PET-OMat-S (machine-learned potential) predicts that YRu2Cd3 (space group P6/mmm) (remark: without LO-TO splitting) has a highest Γ-point phonon frequency of 253 1/cm.
PET-OMat-S+D3(BJ) (machine-learned potential) gives C16H12N8O2 (space group P-1) (remark: without LO-TO splitting) a highest Γ-point phonon frequency of 3162 1/cm.
PBEsol predicts that GaAl4PAs4 (space group Imm2) (remark: without LO-TO splitting) has a highest Γ-point phonon frequency of 426 1/cm.
MACE-MPA-0 (machine-learned potential) predicts that Pt2SiSn (space group Fdd2) (remark: doubtful: it relaxed to a cell whose proportions differ from the given one's by over 8%; without LO-TO splitting) has a highest Γ-point phonon frequency of 349 1/cm.
PET-OMat-S (machine-learned potential) gives Ru2AgCu5 (space group P3m1) (remark: without LO-TO splitting) a highest Γ-point phonon frequency of 243 1/cm.
HSE06+D3(BJ) predicts that C18H8N4O2 (space group P21/c) (at 4 GPa) (remark: without LO-TO splitting) has a highest Γ-point phonon frequency of 3284 1/cm.
PBEsol predicts that Fr3HI2 (space group P-3m1) (remark: without LO-TO splitting) has a highest Γ-point phonon frequency of 485 1/cm.
MACE-MPA-0 (machine-learned potential) predicts that V8CrRe (space group C2/m) (remark: without LO-TO splitting) has a highest Γ-point phonon frequency of 288 1/cm.